When Sr2IrPtSi2 [#115] is calculated with DFT-r2SCAN, the crystal density is 6.962 g/cm³, the mean nearest-neighbor separation is 2.685 Å, the average nearest-neighbor distance around Ir (CN = 4) is 2.427 Å and the average nearest-neighbor distance around Pt (CN = 4) is 2.427 Å. We ran DFT-PBEsol on Nb5CrRuPd [Pmm2] and found that its crystal density is 9.374 g/cm³, its mean nearest-neighbor separation is 2.562 Å, its unit cell dimension a is 5.058 Å, its lattice parameter b is 5.058 Å, its lattice parameter c is 5.013 Å and its average nearest-neighbor distance around Cr (CN = 14) is 2.926 Å.